With DFT-r2SCAN, we obtain for an O atom (bonded to 2 In and 1 Ga; 3.28 Å from the defect) at an O vacancy (charge 0; the missing O was bonded to 1 In and 2 Ga; nearest metals In at 1.5 Å, Ga at 1.9 Å, In at 3.2 Å, Ga at 3.2 Å and Ga at 3.4 Å) in amorphous In-Ga mixed oxide with a molar In-to-Ga ratio of 2:1 (remark: such values missed their lab check; a learned potential made the glass; includes a lasting rearrangement of the glass) a ¹⁷O quadrupole coupling C_Q (eQV_zz/h) of 5.21 MHz and a η (EFG) of 0.14. With DFT-r2SCAN, we obtain for an O atom (bonded to 1 Ga and 2 Zn at 1.82 to 1.98 Å) in a-InGaZnO (In:Ga:Zn = 5:1:6) (non-defective cell, melt-quench realization 6) (remark: such values missed their lab check; a learned potential made the glass) a ¹⁷O quadrupole coupling C_Q (eQV_zz/h) of 3.99 MHz and a η (EFG) of 0.70. Calculations on an O atom (bonded to 1 In and 2 Ga; 2.78 Å from the defect) at an O vacancy holding two H (charge 0; as two H on metals; the missing O was bonded to 3 In and 1 Ga; nearest metals Ga at 1.9 Å, In at 2.3 Å, In at 2.4 Å, In at 2.8 Å and Zn at 3.3 Å) in low-density amorphous InGaZnO4 (5.53 g/cm³) with LAK on r²SCAN geometries (remark: such values missed their lab check; a learned potential made the glass; includes a lasting rearrangement of the glass) yield a ¹⁷O quadrupole coupling C_Q (eQV_zz/h) of 5.18 MHz. Calculations on an O atom (bonded to 3 Ga; 3.51 Å from the defect) at an O vacancy with one H 2.4 Å away (charge -1; as H on metal; the missing O was bonded to 4 Ga; the metals nearest to the vacant site are Ga at 1.2 Å, Ga at 1.5 Å, Ga at 3.2 Å, Ga at 3.4 Å and Ga at 3.4 Å) in am-Ga2O3 with HSE06 on r²SCAN geometries (remark: such values missed their lab check; a learned potential made the glass; metals trap two of the electrons) yield a ¹⁷O quadrupole coupling C_Q (eQV_zz/h) of 4.32 MHz. With LAK on r²SCAN geometries, we obtain for an O atom (bonded to 2 Ga and 1 Zn; 2.68 Å from the defect) at an O vacancy with two H 3.4 and 5.8 Å away (charge +2; as one H on metal and a hydroxyl; the missing O was bonded to 2 Ga and 1 Zn; the metals nearest to the vacant site are Ga at 1.7 Å, Ga at 2.0 Å, Zn at 2.2 Å, Ga at 3.3 Å and Zn at 3.4 Å) in amorphous Ga-Zn mixed oxide with a molar Ga-to-Zn ratio of 2:1 (remark: such values missed their lab check; a learned potential made the glass; includes a lasting rearrangement of the glass) a ¹⁷O quadrupole coupling C_Q (eQV_zz/h) of -4.69 MHz. Calculations on an O atom (bonded to 2 Ga and 2 Zn at 1.85 to 2.35 Å) in amorphous Ga-Zn oxide (Ga:Zn = 1:5) (defect-free, quenched sample 4) with HSE06 on r²SCAN geometries (remark: such values missed their lab check; a learned potential made the glass; the sign means little, as η is near 1) yield a ¹⁷O quadrupole coupling C_Q (eQV_zz/h) of -4.20 MHz. Calculations on an O atom (bonded to 1 Ga and 3 Zn at 1.94 to 2.06 Å) in amorphous Ga-Zn mixed oxide with a molar Ga-to-Zn ratio of 1:2 (non-defective cell, melt-quench realization 3) with DFT-r2SCAN (remark: such values missed their lab check; a learned potential made the glass) yield a ¹⁷O quadrupole coupling C_Q (eQV_zz/h) of -2.64 MHz and a η (EFG) of 0.70. With LAK on r²SCAN geometries, we obtain for an O atom (bonded to 1 Ga and 3 Zn; 1.53 Å from the defect) at interstitial H (charge +1; as a hydroxyl; nearest metals Ga at 2.2 Å, Zn at 2.3 Å, Zn at 2.3 Å, Zn at 2.7 Å and Zn at 2.8 Å) in a-InGaZnO (In:Ga:Zn = 1:3:6) (remark: such values missed their lab check; a learned potential made the glass; includes a lasting rearrangement of the glass) a ¹⁷O quadrupole coupling C_Q (eQV_zz/h) of 3.10 MHz.